crystal & space group & system & functional & remark & formation energy [eV] \\
\hline
KPt$_{2}$Se$_{3}$ & R$\bar{3}$m & neutral Vac$_\text{K}$ defect, supercell size: 24 atoms, reference: pure elements & WC & doubtful: it includes the strain energy of another functional's geometry & 2.85 \\
ordered GaTe$_{0.5}$Se$_{0.25}$S$_{0.25}$ & P3m1 & neutral Se$_\text{Te}$ defect (site 3 of 4), supercell size: 48 atoms, reference: pure elements & PBE+D3(BJ) & - & -0.64 \\
B20 CoSi & P213 & neutral Co vacancy, 32-atom cell, Co-rich & PBE & - & 1.41 \\
ordered MoSe$_{1.5}$Te$_{0.5}$ & Pmm2 & neutral Vac$_\text{Se}$ defect (site 3 of 3), supercell size: 24 atoms, reference: pure elements & PET-OMat-S+D3(BJ) (machine-learned potential) & - & 3.40 \\
NbW3 & Cmmm & neutral W-on-Nb antisite, 36-atom cell, W-rich & r²SCAN & - & -0.17 \\
Sc4InAl3N8 & C2/m & neutral H interstitial, 48-atom cell, from the pure elements & r²SCAN & - & 1.78 \\
ordered Mg$_{0.5}$Zn$_{0.5}$O & R$\bar{3}$m & neutral Vac$_\text{O}$ defect, supercell size: 28 atoms, reference: pure elements & PBEsol & - & 5.14 \\
ordered In$_{0.25}$Ga$_{0.75}$Te$_{0.25}$Se$_{0.75}$ & P3m1 & neutral Te$_\text{Ga}$ defect (site 2 of 3), biaxially strained by +2% in the (0001) plane (ordered-cell indices), supercell of 32 atoms, chemical potentials of the pure elements & LDA & doubtful: it includes the strain energy of another functional's geometry & 2.14 \\
GeSi3O8 & C2 & neutral O vacancy (site 1 of 4), 24-atom cell, from the pure elements & PBEsol & - & 4.95 \\
ordered W$_{0.25}$Mo$_{0.75}$N & P$\bar{3}$m1 & neutral Vac$_\text{Mo}$ defect (site 1 of 2), supercell size: 32 atoms, reference: pure elements & PET-OMAD-S (machine-learned potential) & - & 0.33 \\
Y3Si2I & P-3m1 & neutral Si vacancy, 24-atom cell, from the pure elements & PET-OMat-S (machine-learned potential) & - & 1.81 \\
WMoSi4 & Cmmm & neutral W vacancy, 36-atom cell, from the pure elements & PBEsol & - & 3.46 \\